Compound  Space group  System  Functional  Remark  Result
chrome carbide  Cmcm, orthorhombic  substitutional tungsten on the chromium site (site 1 of 2), 1-in-18 replacement  r2SCAN  -  density of states within about 0.4 eV of the Fermi level 0.726 states/eV per atom
CoTeS  P3m1  sheet, 2 layers  rVV10  -  cleavage energy 0.7 J/m2
Zn₃Mg₄O₇  R3, rhombohedral  substitutional aluminum on the zinc site, 1-in-6 replacement  r2SCAN  -  lattice constant a 7.950 Å; lattice constant c 7.353 Å; mean distance from the doped site to its 6 nearest neighbours 1.974 Å; change in volume per atom 1.022 %
AlIn₄As₃Sb₂  R3m, rhombohedral  substitutional bismuth on the antimony site (next to 4 In), 1-in-8 replacement  PET-OMat-S (machine-learned potential)  -  substitution energy 0.4 eV
Zn₄CdSeTe₄  Cm, monoclinic  neutral tellurium vacancy (site 4 of 4), relative to the pure elements, supercell of 30 atoms  PET-OMAD-S (machine-learned potential)  -  defect formation energy 3.0 eV
L11 PtCu  R-3m  Li substituting for Cu, 1 in 16  r2SCAN  -  density of states within about 0.4 eV of the Fermi level 0.478 states/eV per atom
B₅N₂P₂As  I-4m2, tetragonal  -  GFN1-xTB (tight binding)  -  calculated widest gap near the Fermi level 2.193 eV; calculated gap between filled and empty levels 2.193 eV
Au₄HfSc  C2/m, monoclinic  -  r2SCAN  -  energy of formation -0.8 eV/atom
LuYLa₂O₆  R3, rhombohedral  -  MACE-MPA-0 (machine-learned potential)  -  shear modulus (Hill average) 49.38 GPa; Young's modulus (Hill average) 130.1 GPa; highest zone-centre vibration of the computed cell 536.0 cm⁻¹; energy of mixing from LaLuO3 and LaYO3 in the R-3 structure 1.323 meV/atom; Poisson's ratio (Hill average) 0.318; longitudinal speed of sound in a polycrystal 5.275 km/s
ZnCaSi  P6₃/mmc, hexagonal  -  LDA  -  density of states within about 0.4 eV of the Fermi level 0.292 states/eV per atom
NiCo₂TiSi₂  P2₁/m, monoclinic  (010)-oriented surface, t_film = 7.3 Å  mBEEF  doubtful: it includes the strain energy of another functional's geometry  surface energy 2.5 J/m2
iron monoaluminide  Imma, orthorhombic  -  r2SCAN  -  net moment 1.1 μB/atom